Computed values

K3ZnPH2 [Cm] / r²SCANh / formation energy: -0.36 eV per atom
C2 Cr1 Mn5 [#31] / DFT (PBE) / volume: 9.3 Å³ per atom